[r²SCAN] Ca₂MgPt₂ in C2/c, no. 15: 400–700 nm absorption cross section per volume of a sphere in water in the small-particle limit = 25 μm²/μm³, 700–1350 nm absorption cross section per volume of a sphere in water in the small-particle limit = 7.1 μm²/μm³
[r²SCAN+U] CrSO₄·3H₂O in Cc, no. 9: stiffness coefficient c44 = 10.4 GPa, stiffness coefficient c55 = 21.3 GPa, stiffness coefficient c66 = 18.2 GPa, stiffness coefficient c15 = -4.0 GPa, stiffness coefficient c25 = -1.3 GPa, stiffness coefficient c35 = -13.0 GPa